Simulation summary

compound	space group	system	functional	computed band-gap energy [eV]
ordered Zr0.5Ti0.5SeTe	P3m1	-0.5% [11-20] uniaxial strain	HSE06+D3(BJ)	0.00